Computed values

Formula & System & Functional & Remark & Equilibrium charge state over the entire bandgap of amorphous InGaZnO$_4$ [e] \\
\hline
V_O–H complex near the a-HfO$_2$/a-InGaZnO$_4$ interface & depth in a-InGaZnO$_4$ = 0.8 Å, relative to interface 1 & r2SCAN meta-GGA & one site in one model; shallow levels aren't counted; the passivant doesn't stay bonded at the defect; includes a wider rearrangement of the stack & 3 \\
substitutional Ga on the Si site near the a-SiO$_2$/a-InGaZnO$_4$ interface, model 2 & a-SiO$_2$ side, 1.6 Å from interface 1, site with 4 O nearest neighbors & HISS & one site in one model; shallow levels aren't counted & -1 \\
substitutional lanthanum (La_Al) near the interface in an amorphous Al$_2$O$_3$-on-InGaZnO$_4$ stack, both layers amorphous & depth in a-Al$_2$O$_3$ = 1.1 Å, relative to interface 1 & r2SCAN meta-GGA & one site in one model; shallow levels aren't counted; includes a wider rearrangement of the stack & 0.00 \\